First-principles data

Task: estimate the GW (G0W0 from HSE06) result for BaAl₂S₄ (barium thioaluminate) [I422].
Answer: calculated E_g 5.46 eV
Experimentally, BaAl2S4 (cubic, Pa-3) has a band gap of 4.1 eV.

Q: What does SevenNet-l3i5 (machine-learned potential) give for LaCuO₃ [Ama2]?
A: The wavenumber of the lowest-lying optical phonon at the Brillouin zone centre (negative if imaginary) is 98.82 cm-1.